Calculated properties

## B-Ta$_2$O$_5$ (space group No. 15), at 2 GPa
DFT-PBEsol results
average electron effective mass: 1.63 m₀